{"compound": "HfCp2Cl2 adsorbed on β-Si3N4(0001) with 6.0 F and 6.0 NH per nm²", "system": "coverage 0.67 × 10¹⁴ cm⁻², molecular state", "method": "r2SCAN+rVV10", "deformation energy of the surface [eV]": 0.04, "deformation energy of the adsorbate [eV]": 0.01, "interaction energy of the deformed adsorbate and surface [eV]": -0.76, "nonlocal dispersion term of the adsorption energy [eV]": -0.47}